First-principles data

single-silanol-terminated (101) surface of α-cristobalite SiO₂ with a hydroxyl density of 4.9 nm⁻², etch step (*O)3TiF + HF(g) + H2O(g) → (*O)2TiF2···*OH + H2O(g) (HF adding across the Ti-O back bond, with H2O as the proton's relay; Ti in place of the reacting Si atom), in-plane cell area of 1.63 nm²
functional: RPBE//r2SCAN+rVV10
remark: r2SCAN+rVV10 missed its lab check on barriers
transition state energy E_TS referenced to the free reactants: -0.45 eV
backward activation energy E_a,b (adsorbed products as reference): 0.11 eV